Computed values

compound, symmetry, system, method, remark, result, observed
K2NiF4-type calcium orthogermanate, -, -, HSE06 hybrid DFT, -, calculated direct gap E_g^dir 5.61 eV, -
Rb2LiSbCl6, Fm-3m, -, r2SCAN meta-GGA, -, shear modulus of elasticity 12 GPa; elastic modulus (E) 31 GPa, -
InVO3, Pnma, -, r2SCAN+U, -, mass density 6.54 g/cm3; E_compound − E_competing phases 56 meV/atom, -
CeCrN2, Pnma, (112) surface plane, r2SCAN meta-GGA, -, ionization potential (IP) 3.1 eV, -
ZnGeAsP, I212121, -, HSE06 hybrid DFT, -, calculated direct gap E_g^dir 1.68 eV; calculated E_g (with SOC) 1.59 eV, -
Ti3NbAl2, P-3m1, -, r2SCAN meta-GGA, the magnetic order is undecided, maximum local magnetic moment 0.08 μ_B; magnetization 0.01 T; absolute DOS spin polarization at E_F 9 %; E(lowest non-FM order) − E(FM) 0.0 meV per magnetic atom, -
HgCd2Se2S, Cmc21, -, r2SCAN meta-GGA, -, ion-clamped dielectric constant (r²SCAN) 7.28, -
Ti2ZnGa3, Cmmm, -, r2SCAN meta-GGA, -, net spin moment 0.0 μB/atom, -
rock-salt rubidium fluoride, -, -, r2SCAN meta-GGA, -, mass density 3.88 g/cm3; cohesive energy 3.68 eV per atom, "density = 3.74 g/cm³ (rock-salt), cohesive energy = 3.54 eV per atom (NaCl structure)"
silver tetracyanoborate, P-43m, -, HSE06 hybrid DFT, -, calculated direct gap E_g^dir 6.21 eV; mass density 1.91 g/cm3; E_compound − E_competing phases 583 meV/atom, "density = 1.964 g/cm³ (cubic, X-ray density)"
LiPr2OsO6, P21/c, -, r2SCAN meta-GGA, -, mass density 7.75 g/cm3; E_compound − E_competing phases -50 meV/atom, -
Fe5Ga2Si, I4/mmm, -, r2SCAN+DMFT at 600 K with a fixed double counting, -, "proportion of states on the magnetic ions at the poorer edge of the DMFT band gap, defined as 0 if the gap is absent or set by a broad band 0.00 %; mean persistent Fe moment (DMFT) 1.35 μ_B", -
Mn2FeTi3(PO4)6, R3, -, HSE06 hybrid DFT, -, HSE06 Young's modulus 148 GPa; shear modulus of elasticity 56.4 GPa; K_HSE06 131 GPa, -
Y3AlN2, P63/mmc, -, r2SCAN meta-GGA, -, net spin moment 0.0 μB/atom, -
alpha-cristobalite germania, -, -, r2SCAN meta-GGA, -, mass density 3.94 g/cm3; E_compound − E_competing phases 72 meV/atom; cohesive energy 4.93 eV per atom, "GeO2 (phase not stated): density = 4.228 g/cm³ (298 K); GeO2 (tetragonal, P42/mnm): cohesive energy = 4.9919 eV per atom (0 K)"
BaSrCaMoO6, F-43m, -, HSE06 hybrid DFT, -, calculated direct gap E_g^dir 3.50 eV, -